Simulation summary

## GaN(0001) with every outermost Ga singly capped (NH2:NH3 = 3:1), following NH2 → Br ligand exchange at 1.0 nm⁻², 1.05 nm² cell
r²SCAN+rVV10 results
remark: from a provisional projection; the polar slab has an unscreened field
mean Br-Ga ICOHP (added Br bonded to 1 Ga): -4.55 eV
mean Br-Ga bond order ICOBI (added Br bonded to 1 Ga): 0.63